Calculations on MgPdAuGa (Pmmm) with r²SCAN yield an average atomic basin volume of magnesium from Bader analysis of 5.3 Å3, an average atomic basin volume of palladium from Bader analysis of 20.5 Å3, an average atomic basin volume of gold from Bader analysis of 23.5 Å3 and an average atomic basin volume of gallium from Bader analysis of 14.2 Å3. With r²SCAN, we obtain for HfTi₂As₂ (P4/mbm) an average atomic basin volume of hafnium from Bader analysis of 18.0 Å3, an average atomic basin volume of titanium from Bader analysis of 11.3 Å3 and an average atomic basin volume of arsenic from Bader analysis of 21.9 Å3. With r²SCAN, we obtain for La6AgAu3 (P21/m) an average atomic basin volume of lanthanum from Bader analysis of 26.4 Å3, an average atomic basin volume of silver from Bader analysis of 35.8 Å3 and an average atomic basin volume of gold from Bader analysis of 34.0 Å3. With r²SCAN, we obtain for La₂MgCo (P4/mmm) an average atomic basin volume of lanthanum from Bader analysis of 27.3 Å3, an average atomic basin volume of magnesium from Bader analysis of 30.4 Å3 and an average atomic basin volume of cobalt from Bader analysis of 24.6 Å3. Calculations on C₁₃H₁₂N₂O₃ (P-1) with r²SCAN+rVV10 yield an average atomic basin volume of carbon from Bader analysis of 9.4 Å3, an average atomic basin volume of hydrogen from Bader analysis of 5.9 Å3, an average atomic basin volume of oxygen from Bader analysis of 14.6 Å3 and an average atomic basin volume of nitrogen from Bader analysis of 14.8 Å3. Calculations on La4PdGa12 (Im-3m) with r²SCAN yield an average atomic basin volume of lanthanum from Bader analysis of 21.8 Å3, an average atomic basin volume of palladium from Bader analysis of 22.4 Å3 and an average atomic basin volume of gallium from Bader analysis of 20.2 Å3. Calculations on YIn₃Te₆ (P2₁/m) with r²SCAN+rVV10 yield an average atomic basin volume of yttrium from Bader analysis of 16.6 Å3, an average atomic basin volume of indium from Bader analysis of 20.3 Å3 and an average atomic basin volume of tellurium from Bader analysis of 38.7 Å3. With r²SCAN, we obtain for Hf3TiZn12 (P4/mmm) an average atomic basin volume of hafnium from Bader analysis of 14.8 Å3, an average atomic basin volume of titanium from Bader analysis of 11.3 Å3 and an average atomic basin volume of zinc from Bader analysis of 16.2 Å3. With r²SCAN, we obtain for La₇Sn (Fm-3m) an average atomic basin volume of lanthanum from Bader analysis of 32.4 Å3 and an average atomic basin volume of tin from Bader analysis of 43.7 Å3. Calculations on Pd₁₄SnSb (P4/mmm) with r²SCAN yield an average atomic basin volume of palladium from Bader analysis of 15.5 Å3, an average atomic basin volume of tin from Bader analysis of 14.9 Å3 and an average atomic basin volume of antimony from Bader analysis of 16.3 Å3. With r²SCAN+rVV10, we obtain for Bi4GeTe6S (P-3m1) an average atomic basin volume of bismuth from Bader analysis of 26.3 Å3, an average atomic basin volume of germanium from Bader analysis of 20.2 Å3, an average atomic basin volume of tellurium from Bader analysis of 39.0 Å3 and an average atomic basin volume of sulfur from Bader analysis of 27.1 Å3. Calculations on Sc₅AgGa₂ (I4/mcm) with r²SCAN yield an average atomic basin volume of scandium from Bader analysis of 14.3 Å3, an average atomic basin volume of silver from Bader analysis of 39.7 Å3 and an average atomic basin volume of gallium from Bader analysis of 29.4 Å3. Calculations on C₁₃H₁₄BClN₄O₄ (P-1) with r²SCAN+rVV10 yield an average atomic basin volume of carbon from Bader analysis of 8.9 Å3, an average atomic basin volume of hydrogen from Bader analysis of 5.4 Å3, an average atomic basin volume of boron from Bader analysis of 2.0 Å3, an average atomic basin volume of oxygen from Bader analysis of 17.8 Å3, an average atomic basin volume of nitrogen from Bader analysis of 12.9 Å3 and an average atomic basin volume of chlorine from Bader analysis of 30.5 Å3. With r²SCAN, we obtain for KClO₂ (potassium chlorite) (Cmcm) an average atomic basin volume of potassium from Bader analysis of 19.7 Å3, an average atomic basin volume of chlorine from Bader analysis of 19.2 Å3 and an average atomic basin volume of oxygen from Bader analysis of 16.2 Å3. Calculations on C₁₈H₁₃BrSe (P-1) with r²SCAN+rVV10 yield an average atomic basin volume of carbon from Bader analysis of 10.6 Å3, an average atomic basin volume of hydrogen from Bader analysis of 6.6 Å3, an average atomic basin volume of selenium from Bader analysis of 28.7 Å3 and an average atomic basin volume of bromine from Bader analysis of 32.9 Å3. With r²SCAN, we obtain for La₂Pt₄Ge₃Bi (P-4m2) an average atomic basin volume of lanthanum from Bader analysis of 21.6 Å3, an average atomic basin volume of platinum from Bader analysis of 23.5 Å3, an average atomic basin volume of germanium from Bader analysis of 16.4 Å3 and an average atomic basin volume of bismuth from Bader analysis of 22.4 Å3.